Computed values

Compound, Symmetry, System, Method, Remark, Result
a-Ga-Zn-O (cation ratio Ga:Zn = 1:1), -, "O atom (neighbours Ga at 1.81 Å (which has 4 O), Ga at 1.84 Å (3 O), Zn at 2.03 Å (5 O); 3.06 Å from the defect) at an O vacancy holding one H (charge 0; as H on metal; the missing O was bonded to 2 Ga and 1 Zn; nearest metals Ga at 1.8 Å, Ga at 2.0 Å, Zn at 2.4 Å, Ga at 3.6 Å and Ga at 3.7 Å)", DFT (r2SCAN), a learned potential made the glass; this form is never the stable one in HSE06, s-projected atomic spin population (PAW sphere) 0.005 electrons; p-orbital spin population in the atom's PAW sphere 0.056 electrons
4H-silicon carbide, -, "(V_{Si}–O_{C}) defect complex, hk configuration, C(h) and Si(k) sites, total magnetic moment 1 μ_B for q = +1 and 2 μ_B for q = 0", HISS + one-dimensional multiphonon theory with HSE06 coupling, "may be a broken-symmetry spin state; other routes probably dominate; such values missed their lab check badly, and real capture can be far faster", direct MPE hole capture cross section at 300 K (initial charge 0) 3.3e-21 cm²
Mo(HCl)(NH)Cl2/β-Mo2N(001) (mixed Mo/N termination), -, -, r2SCAN+rVV10//rev-vdW-DF2, "the same calculation in rev-vdW-DF2 missed its lab check; some starts fell apart, so it may be short-lived", "reaction energy to form it from solid molybdenum and gaseous HCl, NH3 and H2 -4.09 eV"
gas-phase reaction Al(iPr)3 + H2O → Al(iPr)2(OH) + C3H8, -, -, PBE0-D3(BJ), -, "magnitude of the imaginary vibrational frequency at the first-order saddle point 1095 cm-1; internuclear distance of the partially broken O-H bond in the activated complex 1.153 angstrom; internuclear distance of the partially broken Al-C bond in the activated complex 2.131 angstrom; interatomic distance between carbon and hydrogen in the transition state, for the bond that forms 1.542 angstrom; interatomic distance between aluminum and oxygen in the transition state, for the bond that forms 1.917 angstrom"
adatom of O on the S face of free-standing Janus 2H-MoSSe monolayer, -, -, rev-vdW-DF2, -, lowest-energy charge state for a mid-gap Fermi level 0.00 e
wurtzite gallium nitride, P63mc, "(V_{N}–As_{N}) defect complex, charge 0, spin 1/2, about Cs symmetry, nucleus: Ga with 4 N at 1.94 to 1.95 Å, 3.2 Å from the atom with the most spin, mean of 2 alike", r2SCAN on HSE06 geometries, the isotropic part lacks core polarization; in a test radical the isotropic part was over 25% off the all-electron value, ⁶⁹Ga isotropic hyperfine coupling 48.8 MHz; ⁶⁹Ga anisotropic hyperfine parameter b (A∥ = a + 2b) 2.32 MHz
rutile TiO2, -, "(100) film strained 50% of the way to the lattice of IrO2, space group Pnn2, the ideal rutile cell's axes", DFT-PBEsol, "the same calculation in r2SCAN+rVV10 missed its lab check; functionals give different space groups; the cell is polar, so this may be a frozen ferroelectric's response; r2SCAN+rVV10 missed a lab check of how strain shifts anatase's soft mode; undoped rutile TiO2 comes out much too soft", soft-mode wavenumber along a 154 cm-1; soft-mode wavenumber along b 157 cm-1; polar soft-mode frequency ωSM along c 198 cm-1; a-axis soft-mode contribution normalized to the a-axis ionic dielectric constant 0.95; soft-mode fraction of the ionic dielectric constant along b 0.95; fraction of the c-axis ionic permittivity due to the soft mode 0.98
"bare Si(100), with buckled dimers (p(2×2))", -, "Pt atom (in C2H6Pt; bonded to 2 C, and to 2 Si of the surface) of reacted Pt(MeCp)Me3 (split into C8H13Pt (on Si) and CH3 (on Si)), coverage 0.85 per nm²", r2SCAN+rVV10, other products may be lower, minimum Pt–C bond length 2.06 angstrom; Pt-C bond length (max) 2.10 angstrom; minimum adsorbate–substrate bond length d(Pt–Si) 2.37 angstrom; Pt-Si bond length to surface (max) 2.51 angstrom; vertical distance above the highest heavy atom of the adsorbate-free surface 1.5 angstrom
free-standing (001) slab of polar orthorhombic (Pca21) Hf0.5Zr0.5O2 with 4 cation layers, -, "c-axis polarization, plane-by-plane Hf/Zr alternation, 1 extra F⁻ on the + surface and as many F in place of O on the − surface per 26 Å² cell", r2SCAN+rVV10, the same calculation in HSE06 missed its lab check; the k-mesh can miss a band edge, bulk-based ionization potential (IP) of the positive polar face 6.93 eV; IE from the bulk valence band edge (P⁻ face) 7.94 eV
wurtzite zinc oxide, -, "(V_{O}–V_{O}) defect complex, total magnetic moment 0 μB for q = +2 and 1 μB for q = +1", HISS, "one charge is never the lowest (negative U); from an extrapolated curve; such barriers missed their lab check, and real ones can be far lower", "electron capture barrier Eb (classical, CCD, initial charge state q = +2) 0.01 eV; Marcus-theory energy barrier to electron capture, initial charge +2 0.02 eV; Marcus hole-capture barrier, q = +1 0.59 eV"
dissociation of RhH(PF3)2⁺ into RhH(PF3)⁺ and PF3 in the gas phase, -, -, ωB97M-V//ωB97X-D3(BJ), not checked against measurements, dissociation energy (T = 0 K) 1.42 eV
amorphous Al2O3 with 7.2 OH groups/nm², -, "O atom (in C2F3O2; bonded to C, and to Al of the surface) of reacted CF3COOH (split into C2F3O2 (on Al) and H (on O)), at a coverage of 0.90/nm²", PBEsol ΔSCF on r2SCAN+rVV10 geometries, "its lab check passed, but had no case like this; one small patch, and a learned potential made the glass; the surface is metastable, as it has a lower form; other products may be lower", BE(O 1s) relative to E_vac of the surface prior to adsorption (single-line experimental calibration) 537.91 eV; ΔBE(O 1s) vs. the substrate peak 1.87 eV
the gas-phase reaction Sn(OEt)2 → Sn(OH)(OEt) + C2H4, -, -, transition-state theory on r2SCAN-D4//PBE0-D3(BJ), not checked against measurements, log10(k∞/s⁻¹) at 200 °C -13.6; log10(k∞/s⁻¹) at 300 °C -8.9; log10(k∞/s⁻¹) at 400 °C -5.5
glassy phosphosilicate network of composition Si32P4O74 with 0.125 P atoms per Si, -, "reaction Si-O + H2O → Si-OH + H-O of one molecule with one Si-O bond, attack on the Si of an SiO4 unit at one 1.63 Å bond chosen for a low saddle point, leaving O shared by 2 Si with a bridging angle of 126°", PBE0-D3(BJ) on r2SCAN+rVV10 geometries, the glass is a bond-switching model, "computed band gap Eg at Γ of the pristine host (no molecule present) 7.93 eV; computed Γ–Γ gap of the periodic cell at the reactant-complex geometry 7.67 eV; computed E_LUMO − E_HOMO at Γ for the TS cell 7.71 eV; computed band gap Eg of the simulation cell (Γ point, product) 7.93 eV"
first transition state in the aqueous cleavage of the Si-Si bond of SiH2(SiH3)-SiH3 (a cluster model of silicon) by water (helped by NH3), -, "3 further explicit waters, etchant at 1 mol/L, associative path; at this point: Si-O forms", ωB97M-V/SMD//B3LYP-D4, -, Wiberg index of the scissile Si–Si bond to the leaving group 0.98; intrinsic atomic orbital partial charge on the central silicon atom 0.34 e; IAO partial charge of the leaving silicon atom 0.36 e; Si-O Wiberg bond order (forming bond) 0.25
amorphous InGaZnO4, -, "In atom (with a share of the trapped electrons; neighbours O at 2.08, 2.10 and 2.36 Å; nearest metal Zn at 2.93 Å; 3.27 Å from the defect) at an O vacancy holding one H (charge -1; as H on metal; the missing O was bonded to 2 In, 1 Ga and 1 Zn; nearest metals Zn at 1.6 Å, Ga at 2.2 Å, In at 2.4 Å, Ga at 3.1 Å and In at 3.3 Å)", HSE06 on r2SCAN geometries, "such values missed their lab check, which had only other elements; a learned potential made the glass; metals trap two of the electrons, and in HSE06 such forms are almost never as stable as charge +1", ¹¹⁵In NMR quadrupolar coupling parameter C_Q 487 MHz; electric field gradient asymmetry parameter 0.48
short-circuited Al(111)/wurtzite Ga0.67Sc0.33N(0001)/Al(111) capacitor, -, "8 cation planes thick, ordered alloy with zigzag chains of the rarer cation, fcc Al strained to fit the film, single domain", r2SCAN+rVV10, not checked against measurements, min. principal electrode strain for lattice matching to the film (tensile > 0) 1.6 %; algebraically larger principal strain of the electrode made commensurate with the film (compression negative) 1.6 %
gas-phase reaction Cu(dmap)2 + H2O → Cu(OH)(dmap) + Hdmap, -, dmap: 1-dimethylamino-2-propoxo, transition-state theory on ωB97M(2)//PBE0-D3(BJ), not checked against measurements; the saddle lies below the separated products; the barrier from the reactants' complex may be much higher, log10 of the pseudo-first-order rate coefficient (s⁻¹) at 200 °C under 100 Pa of the co-reactant -0.6; log10 of the pseudo-first-order rate coefficient (s⁻¹) at 300 °C under 100 Pa of the co-reactant 0.9; log10 of the pseudo-first-order rate coefficient (s⁻¹) at 400 °C under 100 Pa of the co-reactant 1.1
amorphous TiO2 with 4.1 OH/nm², -, "reaction O-H* + Hf(NMe2)4 → O-Hf(NMe2)3* + HNMe2 (Hf(NMe2)4 = tetrakis(dimethylamido)hafnium) at a full inhibitor layer of butanethiol (bound by BuSH + OH* → C4H9S* + H2O; 2.7 per nm²), less one molecule per cell,, 10 Pa gas pressure, 1.46 nm² cell", transition-state theory on optB88-vdW//r2SCAN+rVV10, "not checked against measurements; from a constrained structure, not a true saddle; one patch of a glass that a learned potential made; the true top may be higher; with estimated vibrations", "log10 of the net turnover frequency in s⁻¹ at 150 °C, neglecting competing reactions 4.1; log10 of the net turnover frequency in s⁻¹ at 250 °C, neglecting competing reactions 4.1; log10 of the net turnover frequency in s⁻¹ at 350 °C, neglecting competing reactions 4.0"
gas-phase oxygen transfer Ru(C2H5)Cp(CO) + N2O → RuO(C2H5)Cp(CO) + N2, -, -, ωB97M-V//ωB97X-D3(BJ), this method missed its lab check on transition metals' reaction enthalpies, enthalpy change of the reaction at 298 K -94.4 kJ/mol; Gibbs free energy of reaction at 100 °C and 1 bar -101.0 kJ/mol; Gibbs free energy of reaction at 200 °C and 1 bar -102.8 kJ/mol; Gibbs free energy of reaction at 300 °C and 1 bar -104.7 kJ/mol; Gibbs free energy of reaction at 400 °C and 1 bar -106.7 kJ/mol
amorphous SiO2 with one OH group to six Si (modelled as Si36O75H6), -, "reaction Si-OH + NH3 → Si-NH2 + H2O of one molecule with one Si-OH bond, at one 1.61 Å bond picked for a low transition state, with the attacked Si bonded to 4 O, and the leaving O to 1 H and 1 Si at an angle of 125° to the bond", transition-state theory on r2SCAN+rVV10, "not checked against measurements; the glass is a bond-switching model; other bonds change too; includes the molecule's move from another atom, where it may react more easily; rough, as the saddle's unstable mode wasn't resolved; no tunnelling or back reaction", "log10 of the pre-exponential factor in s⁻¹ at 25 °C, including the zero-point contribution 12.8; log10(k/s⁻¹) at 400 °C, with the molecule already next to the bond 3.6; log10 of the pre-exponential factor in s⁻¹ at 400 °C, including the zero-point contribution 12.7; log10(k/s⁻¹) at 900 °C, with the molecule already next to the bond 7.4; log10 of the pre-exponential factor in s⁻¹ at 900 °C, including the zero-point contribution 12.7"
tetragonal (P42/nmc) Hf0.5Zr0.5O2 with Ti on 6.25% of the cation sites, -, "clamped to the polar phase's (111) plane at -3% biaxial strain, in its own lowest orientation, one quasi-random Hf15Zr15Ti2O64 cell", DFT (LDA), "not checked against measurements; the tetragonal cell is distorted, and is tetragonal only on average", computed band gap (counting any defect levels) 3.0 eV
"plasma-free ALD of Mo metal on Mo(110) with MoO2F2 and cyclohexa-1,3-diene", -, "doses: 10 Pa for 2 s then 100 Pa for 10 s, with 5 s purges, chd: 1,3-cyclohexadiene", a mean-field microkinetic model on optB88-vdW//rev-vdW-DF2 (worse than guessing on published processes), "this model missed its lab check; saturation is unsure, as dense layers rebuild the surface; no growth of Mo; that may be false, as this functional puts deposition too far uphill", net Mo gain per ALD cycle at a substrate temperature of 100 °C 0.00 atoms/nm²; net Mo gain per ALD cycle at a substrate temperature of 200 °C 0.00 atoms/nm²
polar orthorhombic HfO2 (space group 29) with cation-site Sc at 6.25% and compensating O vacancies on 1.56% of the O sublattice, -, "(111)-oriented film, ε = -3% (biaxial), one Hf30Sc2O63 special quasirandom structure, monodomain, x1 along the long cell axis, x3 along P referenced to fluorite", r2SCAN+rVV10, not checked against measurements, elastic stiffness coefficient c11 (Voigt notation) 457 GPa; elastic stiffness coefficient c22 (Voigt notation) 427 GPa; elastic stiffness coefficient c33 (Voigt notation) 414 GPa; elastic stiffness coefficient c23 (Voigt notation) 150 GPa; elastic stiffness coefficient c13 (Voigt notation) 156 GPa; elastic stiffness coefficient c12 (Voigt notation) 200 GPa